TaRh8 (I4/mmm); DFT (r2SCAN); imaginary part of the interband dielectric function at 0.5 eV: 210; imaginary part of the interband dielectric function at 0.75 eV: 107; imaginary part of the interband dielectric function at 1 eV: 65; imaginary part of the interband dielectric function at 1.25 eV: 52; imaginary part of the interband dielectric function at 1.5 eV: 44; imaginary part of the interband dielectric function at 2 eV: 25